Computed values

Calculations on NaSr2CeS4 (#10) with r2SCAN+rVV10 yield an electrons per atom (filled shells, Ce 5d) of 1.7, an electrons per atom (filled shells, Ce 4f) of 1.2, a band centre from the valence band top (filled shells, Ce 4f) of -0.25 eV, an electrons per atom (filled shells, S 3p) of 5.1 and a band centre from the valence band top (filled shells, S 3p) of -2.84 eV.
With r2SCAN, we obtain for Mn2AsP (Pmmn) an electrons per atom (filled shells, Mn 3d) of 5.6, a band centre from the Fermi level (filled shells, Mn 3d) of -3.33 eV, an electrons per atom (filled shells, As 4s) of 1.8, a band centre from the Fermi level (filled shells, As 4s) of -11.42 eV, an electrons per atom (filled shells, As 4p) of 3.8 and a band centre from the Fermi level (filled shells, As 4p) of -3.67 eV.
With r2SCAN+rVV10, we obtain for C13H15ClINO2 (#2) an electrons per atom (filled shells, C 2p) of 2.8, a band centre from the valence band top (filled shells, C 2p) of -5.08 eV, an electrons per atom (filled shells, H 1s) of 0.6, a band centre from the valence band top (filled shells, H 1s) of -6.49 eV, an electrons per atom (filled shells, O 2p) of 5.0 and a band centre from the valence band top (filled shells, O 2p) of -4.40 eV.
Calculations on YSc2Ga4 (#71) with r2SCAN yield an electrons per atom (filled shells, Ga 4p) of 2.5 and a band centre from the Fermi level (filled shells, Ga 4p) of -2.49 eV.